Task: estimate the r2SCAN+rVV10 result for the reaction O-AlMe2* + H2O2 → O-AlMe(OMe)* + H2O (oxidant's insertion; following O-H* + AlMe3 → O-AlMe2* + CH4; the grafted Al is bonded to one O and one OH of the surface) on α-cristobalite SiO2(101) surface with 4.9 single silanol groups/nm² (lateral cell size 1.63 nm²).
Answer: ΔE_ZPE for the forward barrier from the adsorbed state -0.10 eV, ΔE_ZPE of the TS, referenced to infinitely separated reactants -0.04 eV, zero-point energy correction to the adsorption energy before reaction 0.05 eV and zero-point vibrational energy (ZPVE) correction to the energy of reaction, from separated reactants to separated products 0.02 eV

Task: estimate the r2SCAN+rVV10 result for the etch step (*Si)2SiF2 + Br2(g) → (*Si)SiBrF2 + *SiBr (Br2 breaking the Si-Si back bond; once the site has reacted with 1 F2) on F-terminated Si(111) (one F per surface Si atom) (1.15 nm² slab model) (remark: an adsorbed atom starts beneath the surface).
Answer: ZPE(TS) − ZPE(adsorbed reactant) -0.01 eV, vibrational zero-point correction to the saddle-point energy relative to the infinitely separated reactants 0.00 eV and ZPE correction to the reactant adsorption energy 0.01 eV